With r2SCAN, we obtain for the (11-20) facet of MgTaAs2 (magnesium tantalum arsenide) (space group P63/mmc, no. 194) an electron work function of 4.57 eV.
Calculations on the (10-1) facet of Ho3Er2Se6 (holmium erbium selenide) (space group C2/m, no. 12) with r2SCAN+rVV10 yield an electron work function of 2.87 eV.
Calculations on the (112) facet of Rh-Cu-Al compound Rh3Cu2Al4 (space group I4/mmm, no. 139) with r2SCAN yield an electron work function of 4.74 eV.
With r2SCAN, we obtain for the B2 TiRu(310) surface an electron work function of 3.67 eV.
Calculations on the (11-20) surface of ScZrNi6 (space group P-6m2) with r2SCAN yield an electron work function of 3.95 eV.
With r2SCAN, we obtain for the Zn3Ga10GeAs14(20-1) surface (space group C2, no. 5) an electron work function of 5.23 eV.
With r2SCAN, we obtain for the (121) facet of Ti3IrO (titanium iridium oxide) (space group Pnma, no. 62) an electron work function of 2.85 eV.
With r2SCAN, we obtain for the Ta4FeSiB2(001) surface (space group I4/mcm, no. 140) an electron work function of 4.70 eV.
With r2SCAN, we obtain for the (100) facet of Zr3As (zirconium arsenide) (space group P42/n, no. 86) an electron work function of 3.36 eV.
With r2SCAN, we obtain for the (20-21) facet of Ca-Ni-Rh compound CaNi2Rh3 (space group P6/mmm, no. 191) (no spin) an electron work function of 4.09 eV.
With r2SCAN, we obtain for the (01-18) surface of Zr4C3N (space group R-3m) an electron work function of 3.27 eV.
Calculations on the (0001) facet of Mg2Hf2C (magnesium hafnium carbide) (space group P-3m1, no. 164) with r2SCAN yield an electron work function of 4.07 eV.
Calculations on the (001) surface of Zr2S (space group P4/nmm) with r2SCAN+rVV10 yield an electron work function of 3.67 eV.
Calculations on the CsCl-type ScRu(210) surface with r2SCAN yield an electron work function of 3.72 eV.
Calculations on the (0001) facet of Ba-Rh-Sn compound BaRh2Sn (space group P63/mmc, no. 194) with r2SCAN yield an electron work function of 1.67 eV.
Calculations on the (30-31) facet of Ag-Zn compound Ag3Zn (space group P63/mmc, no. 194) with r2SCAN yield an electron work function of 4.35 eV.
Calculations on the (001) surface of orthorhombic Fe3B (space group Pnma) with r2SCAN yield an electron work function of 4.41 eV.
With r2SCAN+D4, we obtain for the (11-23) surface of Sc2TaS6 (space group R-3) an electron work function of 6.42 eV.
With r2SCAN, we obtain for the (0001) facet of Ca2La3Ge3 (calcium lanthanum germanide) (space group P63/mcm, no. 193) an electron work function of 2.32 eV.
Calculations on the (0001) facet of LuI2 (lutetium iodide) (space group P-3m1, no. 164) with r2SCAN+D4 yield an electron work function of 2.85 eV.
Calculations on the (001) facet of Ba-Tb-Rh-Ir compound Ba4Tb8Rh14Ir9 (space group P2/m, no. 10) with r2SCAN yield an electron work function of 2.31 eV.
Calculations on the (110) facet of Au3Zn (R2) with r2SCAN yield an electron work function of 4.89 eV.
With r2SCAN+rVV10, we obtain for the Ba2NiScGeO3(001) surface (space group P4/nmm, no. 129) (no spin) an electron work function of 1.87 eV.
Calculations on the (010) surface of TiNiB3 (space group Cmcm) with r2SCAN yield an electron work function of 5.01 eV.
With r2SCAN+rVV10, we obtain for the (0001) facet of CsLi3Ba4Sb3 (cesium lithium barium antimonide) (space group P-6m2, no. 187) an electron work function of 1.75 eV.
With r2SCAN, we obtain for the (111) facet of Ni-Cu-Be compound NiCuBe2 (space group Fm-3m, no. 225) (no spin) an electron work function of 4.54 eV.
With r2SCAN, we obtain for the (0001) facet of Sc2Zr3Pb2B8 (scandium zirconium lead boride) (space group P-6m2, no. 187) an electron work function of 4.40 eV.
With r2SCAN, we obtain for the (0001) facet of Pd3Al4Ge (palladium aluminum germanide) (space group R-3m, no. 166) an electron work function of 4.69 eV.
With r2SCAN, we obtain for the (211) facet of Co2B (dicobalt boride) (space group I4/mcm, no. 140) an electron work function of 4.95 eV.
Calculations on the (010) facet of Ta3AlC (tantalum aluminum carbide) (space group Cmcm, no. 63) with r2SCAN yield an electron work function of 4.33 eV.
With r2SCAN, we obtain for the (100) facet of RhPdP (rhodium palladium phosphide) (space group Pnma, no. 62) an electron work function of 4.82 eV.
With r2SCAN, we obtain for the (10-10) facet of TaNb2Ga2C2 (tantalum niobium gallium carbide) (space group P63/mmc, no. 194) an electron work function of 3.93 eV.